Compound	Space group	Case	Method	Substitution energy [eV]
SnSi2N4	Pm	Sb replacing Si (Sb_Si) (site 3 of 4), sublattice concentration 1/8	PET-OMat-S (machine-learned potential)	5.74
chalcopyrite CdGeP2	I-42d	Si substituting for Cd, 1 in 10	PET-OMat-S (machine-learned potential)	1.15
Ti3Pd	Pm-3n	Nb substituting for Ti, 1 in 24	HSE	-0.03
Ta5As2P3	P-6m2	Ge replacing As (Ge_As), sublattice concentration 1/6	r²SCAN	1.35